orthorhombic YCoGe2 [Cmcm, #63] was studied in RPBE + Boltzmann transport (remark: the same calculation in r2SCAN missed its lab check), where its phonon-limited resistivity at 673 K (along a) equals 51.7 μΩ cm, its phonon-limited resistivity at 673 K (along b) equals 169 μΩ cm, its phonon-limited resistivity at 673 K (along c) equals 41.2 μΩ cm and its phonon-limited resistivity at 673 K (averaged over directions) equals 60.6 μΩ cm.